DFT results

When the reaction Ir(C2H4)2Cp(g) + 25/4 O2(g) → Ir(s) + 2 C2H4(g) + 5 CO2(g) + 5/2 H2O(g) is calculated with CCSD(T) with measured sublimation enthalpies, the reaction enthalpy at 298 K is -27.97 eV.
When Mo at the coincidence interface of Rh(111) with O-terminated α-quartz SiO2(0001) (substituting on the most compressed Rh site, one solute atom per 0.81 nm², matched at 13:4 surface cells, rotated by 13.9°, SiO2 strained by -1.5% and -1.5%) is calculated with DFT-r2SCAN (remark: not checked against measurements; an idealized interface, with no sites tried inside the SiO2), the segregation energy relative to a substitutional site in bulk Rh (negative = favorable segregation) is -1.08 eV.
We ran LAK on rock-salt YTe (at the r2SCAN equilibrium geometry) (remark: without dispersion, so weakly bound layers or chains may lie too far apart; the lattice has imaginary phonons at 295 K in one or more functionals) and found that its ρ₀ × λ, isotropic constant electron mean free path is 12.1 ×10⁻¹⁶ Ω m².
We ran DFT-r2SCAN on an O atom (bonded to 2 In, 1 Ga and 1 Zn; 3.64 Å from the defect) at interstitial H (charge -1; as a hydroxyl; nearest metals Zn at 2.4 Å, In at 2.6 Å, In at 2.6 Å, In at 2.9 Å and Zn at 3.2 Å) in low-density non-crystalline InGaZnO<sub>4</sub> (mass density 4.75 g/cm³) (remark: such values missed their lab check; a learned potential made the glass; it may ionize in a larger cell; metals trap two of the electrons, and in HSE06 such forms are almost never as stable as charge +1) and found that its ¹⁷O QCC (C_Q) is 3.09 MHz and its η<sub>Q</sub> is 0.49.
We ran r²SCAN+rVV10 on the reaction Si-C + H2O → Si-OH + H-C of one molecule with one Si-C bond in hydrogen-free silicon oxycarbide glass with 9 atomic percent carbon (simulated as Si<sub>42</sub>C<sub>10</sub>O<sub>64</sub>) (at one 2.05 Å bond picked for a low transition state, with the attacked Si bonded to 2 O and 2 C, and the leaving C to 4 Si at angles of 100°, 101° and 113° to the bond, with the molecule beside it, before it reacts) (remark: the glass is a bond-switching model) and found that its Bader charge on Si at the site of attack is 2.95 e, its net Bader charge on the departing C is -2.65 e, its Bader charge on the O atom of the molecule is -1.22 e and its QTAIM charge of the transferred H atom is 0.62 e.
We ran r²SCAN+rVV10 on trimethyl(pyrrolidino)silane adsorbed on dried amorphous SiO2, with strained, exposed Si and 1.4 free OH per nm² (undissociated, 0.69 molecules/nm²) (remark: one small patch, and a learned potential made the glass; the surface is metastable, as it has a lower form) and found that its shortest N-Si bond length between adsorbate and surface is 1.96 Å, its maximum adsorption-induced Si–N bond length change is 0.137 Å, its maximum adsorption-induced C–N bond length change is 0.057 Å and its maximum adsorption-induced C–H bond length change is -0.014 Å.
We ran r²SCAN+SOC on rock-salt HfC (Fm-3m) (r2SCAN structure) and found that its ρ₀ × λ, isotropic constant electron mean free path is 30.0 ×10⁻¹⁶ Ω m².
We ran r²SCAN+rVV10 on SiH(NMe2)3 adsorbed on hydroxylated α-Al2O3(0001), with 15.3 bridging OH per nm² (undissociated, 0.73 molecules/nm²) and found that its Bader net charge on the adsorbed molecule or its fragments is 0.05 e and its vacuum level shift upon adsorption is 0.39 eV.
We ran DFT-HSE06 on the complex formed by a substitutional C impurity at the Si site and a substitutional C impurity at the Si site in β-Si<sub>3</sub>N<sub>4</sub> (charge +1, spin 1/2, about Cs symmetry, nucleus: N with 3 Si at 1.73 to 1.74 Å, 2.79 Å from the atom with the most spin, mean of 2 alike) and found that its smallest-magnitude principal value of the ¹⁴N hyperfine tensor is 1.63 MHz, its ¹⁴N principal hyperfine coupling constant (middle by magnitude) is 1.65 MHz, its ¹⁴N HFC tensor principal value of greatest magnitude is 9.84 MHz and its part of the ¹⁴N hyperfine constant a<sub>iso</sub> due to core-electron spin polarization is -2.51 MHz.
We ran a collision-limit estimate on ωB97M(2)//PBE0-D3(BJ) on the gas-phase reaction GeCl4 → GeCl3 + Cl (remark: not checked against measurements) and found that its log10 of the upper-bound first-order rate constant (s⁻¹) in the high-pressure limit at 200 °C is -23.5, its log10 of the upper-bound first-order rate constant (s⁻¹) in the high-pressure limit at 300 °C is -16.3 and its log10 of the upper-bound first-order rate constant (s⁻¹) in the high-pressure limit at 400 °C is -11.3.
We ran DFT-PBEsol on Cu interstitial migration in B4 ZnO (path: the lowest for long-range travel within one plane, charge +1) (remark: a rival form or path lies close; not checked against measurements) and found that its lowest principal value of the elastic dipole difference, saddle point minus orientation-averaged ground state (positive = expansive) is -3.1 eV, its middle eigenvalue of ΔP = P<sub>saddle</sub> − ⟨P<sub>ground</sub> state⟩, with ⟨ ⟩ the average over orientations (positive for lattice expansion) is -2.5 eV and its largest eigenvalue of ΔP<sub>ij</sub> = P<sub>ij</sub>(saddle) − ⟨P<sub>ij</sub>(ground state)⟩ averaged over orientations (positive for lattice expansion) is -1.2 eV.
We ran PBE0-D3(BJ)//ωB97X-D3(BJ) on the gas-phase dissociative electron attachment e⁻ + PH2Ph → PH2⁻ + Ph (remark: not checked against measurements) and found that its thermochemical threshold at 0 K is 2.27 eV.
We ran HISS on two H at a single O vacancy site in amorphous In Ga Zn oxide with In, Ga and Zn in the atomic ratio 1:1:2 (over 8 sampled electron-trap-capable sites, E<sub>C</sub> − E<sub>F</sub> = 0 eV) (remark: a learned potential made the glass; not checked against measurements) and found that its percentage of sites with q = 0 as the lowest-energy charge state is 50 % and its percentage of sites with q = +2 as the lowest-energy charge state is 50 %.
We ran rev-vdW-DF2//r²SCAN+rVV10 on the reaction MoOF4 → MoOF3* + F* at a full inhibitor layer of acetic acid (bound by AcOH → C2H3O2* + ½ H2; 7.4 per nm²) on clean (110) facet of W (1.48 nm² periodic slab model) (remark: not checked against measurements; an unconfirmed saddle; its electronic state is in doubt; the adsorbed precursor is ionized, so this holds only at about one per cell; the inhibitors move aside, over an unknown barrier; the top may be a constrained point on the way into the layer) and found that its activation barrier from the adsorbed state is 2.40 eV.
We ran DFT-r2SCAN on a substitutional Pt impurity at the Hf site in monoclinic ordered Hf<sub>0.5</sub>Zr<sub>0.5</sub>O<sub>2</sub> (Pc) (spin magnetic moments of 1 and 0 μB in charge states -5 and -6, respectively) (remark: it has rearranged away from the named sites; one charge is never the lowest (negative U); an unsure charge correction; the host also self-traps holes; such values missed their lab check) and found that its emission FWHM at 0 K for hole capture in charge state -6 is 0.45 eV.
We ran ωB97M-V//ωB97X-D3(BJ) on the gas-phase dissociation Te(OEt)2 → Te(OEt) + OEt (remark: not checked against measurements; a structure keeps a stray imaginary mode) and found that its dissociation energy at 0 K is 2.29 eV.